Calculated properties

Sb3Te7 in C2 by r²SCAN+rVV10 → density ρ 6.39 g/cm^3, ΔE vs. competing phases 17 meV/atom, cohesive energy E<sub>c</sub> 2.67 eV per atom, density of states at the Fermi energy 0.03 per eV per atom
monoclinic SrTa<sub>3</sub>O<sub>4</sub> in P2<sub>1</sub>/m by r2SCAN meta-GGA → density ρ 9.52 g/cm^3, ΔE vs. competing phases 97 meV/atom, cohesive energy E<sub>c</sub> 7.11 eV per atom, density of states at the Fermi energy 0.24 per eV per atom
MgBeSi in F-43m by r2SCAN meta-GGA → density ρ 2.27 g/cm^3, ΔE vs. competing phases 157 meV/atom, cohesive energy E<sub>c</sub> 3.34 eV per atom, density of states at the Fermi energy 0.10 per eV per atom
rhombohedral dimagnesium silicate in R-3 by r2SCAN meta-GGA → density ρ 2.68 g/cm^3, cohesive energy E<sub>c</sub> 5.81 eV per atom; vs lab value: Mg2SiO4 (forsterite, Pnma): density 3.214 g/cm³ (298 K)
orthorhombic Lu<sub>3</sub>B<sub>5</sub>O<sub>12</sub> in Pmna by r2SCAN meta-GGA → density ρ 7.05 g/cm^3, ΔE vs. competing phases 1 meV/atom, cohesive energy E<sub>c</sub> 7.00 eV per atom
CdI2-type nickel(IV) oxide by r²SCAN+U+rVV10 → density ρ 5.21 g/cm^3
Au2Se in I41/amd, no spin by r²SCAN+rVV10 → density ρ 12.42 g/cm^3, cohesive energy E<sub>c</sub> 3.45 eV per atom, density of states at the Fermi energy 0.083 per eV per atom
Ba3BiSnO4 in P4mm by r2SCAN meta-GGA → density ρ 6.86 g/cm^3, ΔE vs. competing phases 68 meV/atom, cohesive energy E<sub>c</sub> 4.78 eV per atom, density of states at the Fermi energy 0.15 per eV per atom
orthorhombic CsAgBr<sub>2</sub> in Cmcm by r2SCAN meta-GGA → density ρ 4.84 g/cm^3, ΔE vs. competing phases -1 meV/atom, cohesive energy E<sub>c</sub> 2.82 eV per atom
cubic LiTlGe<sub>7</sub> in P-43m by r2SCAN meta-GGA → density ρ 5.77 g/cm^3, ΔE vs. competing phases 146 meV/atom, cohesive energy E<sub>c</sub> 3.35 eV per atom, density of states at the Fermi energy 0.08 per eV per atom
Sc4GeSe3 in I4/mmm by r2SCAN meta-GGA → density ρ 4.94 g/cm^3, ΔE vs. competing phases -3 meV/atom, density of states at the Fermi energy 0.41 per eV per atom
orthorhombic HfGeAs<sub>2</sub> in Cmcm by r²SCAN+rVV10 → density ρ 8.32 g/cm^3, ΔE vs. competing phases 51 meV/atom, cohesive energy E<sub>c</sub> 4.82 eV per atom, density of states at the Fermi energy 0.22 per eV per atom